{"formula": "CoNiCu2", "sg": "Pmm2, no. 25", "case": "+1.5% uniaxial strain along [001]", "xc": "PBE", "total magnetic moment per atom [μB/atom]": 0.50}
{"formula": "LaFe3B4O12", "sg": "R32", "xc": "r2SCAN", "remark": "not the ground state", "total magnetic moment per atom [μB/atom]": 0.75}
{"formula": "VW2MoS8", "sg": "P3m1, no. 156", "case": "at 2 GPa", "xc": "PBE+D3(BJ)", "total magnetic moment per atom [μB/atom]": 0.06}
{"formula": "La2FeTiO6", "sg": "P4/mmm, no. 123", "xc": "LDA", "remark": "doubtful", "total magnetic moment per atom [μB/atom]": 0.30}
{"formula": "WVSeTe3", "sg": "P3m1, no. 156", "case": "+1.2% biaxial strain in the (0001) plane", "xc": "LDA", "total magnetic moment per atom [μB/atom]": 0.12}
{"formula": "VNbTe4", "case": "sheet", "xc": "PBE", "total magnetic moment per atom [μB/atom]": 0.24}
{"formula": "Cs3CoBr5", "sg": "I4/mcm", "case": "-2% biaxial strain in the (001) plane", "xc": "rSCAN", "total magnetic moment per atom [μB/atom]": 0.33}
{"formula": "WVTe4", "case": "sheet, on the lattice of WMoTe4", "xc": "PBEsol", "total magnetic moment per atom [μB/atom]": 0.08}
{"formula": "NbNiSi", "sg": "F-43m, no. 216", "case": "on the lattice of MoNiSi", "xc": "LDA", "total magnetic moment per atom [μB/atom]": 0.00}
{"formula": "FeRhPtAl", "sg": "Pmmm, no. 47", "xc": "LDA", "total magnetic moment per atom [μB/atom]": 0.93}
{"formula": "Co3Pt2Ni3", "sg": "P-4m2, no. 115", "case": "+2% biaxial strain in the (001) plane", "xc": "PBEsol", "total magnetic moment per atom [μB/atom]": 1.01}
{"formula": "Ba2FeSnO6", "sg": "P4/mmm, no. 123", "xc": "LDA", "total magnetic moment per atom [μB/atom]": 0.37}
{"formula": "MnZnTe2", "sg": "Cm, no. 8", "case": "+1.5% biaxial strain in the (010) plane", "xc": "LDA", "total magnetic moment per atom [μB/atom]": 0.00}
{"formula": "Li2VSe2", "sg": "P-4m2", "case": "+2.25% shear strain between [001] and [100]", "xc": "PBEsol", "total magnetic moment per atom [μB/atom]": 0.60}
{"formula": "PdFeCo3Ni3", "sg": "P4mm", "xc": "AM05", "total magnetic moment per atom [μB/atom]": 1.25}
{"formula": "Fe6CoPd", "sg": "Amm2, no. 38", "xc": "PBEsol", "total magnetic moment per atom [μB/atom]": 2.24}
{"formula": "Mn3Co3Ge2", "sg": "Amm2, no. 38", "xc": "PBE", "remark": "doubtful", "total magnetic moment per atom [μB/atom]": 1.05}
{"formula": "V2Fe3CoGa2", "sg": "R3m, no. 160", "xc": "PBEsol", "total magnetic moment per atom [μB/atom]": 0.12}
{"formula": "IrCo", "sg": "R-3m, no. 166", "case": "-2.4% biaxial strain in the (0001) plane", "xc": "SCAN", "total magnetic moment per atom [μB/atom]": 0.00}
{"formula": "NiZn3", "sg": "Pm-3m, no. 221", "case": "on the lattice of NiPt3", "xc": "PBE", "total magnetic moment per atom [μB/atom]": 0.00}
{"formula": "Fe2Ga", "sg": "Cmmm, no. 65", "case": "at 12 GPa", "xc": "PBEsol", "total magnetic moment per atom [μB/atom]": 0.00}
{"formula": "bcc Ni", "xc": "r²SCAN+rVV10", "total magnetic moment per atom [μB/atom]": 0.62, "lab value": "Ni (bcc, Im-3m): saturation moment per atom 0.52 μB (film under 3.5 nm thick on GaAs(001))"}
{"formula": "BaMnAsCl", "sg": "Cm, no. 8", "xc": "vdW-DF-C09", "total magnetic moment per atom [μB/atom]": 0.00}
{"formula": "ilmenite-type MnGeO3", "sg": "R-3, no. 148", "xc": "AM05", "total magnetic moment per atom [μB/atom]": 0.00}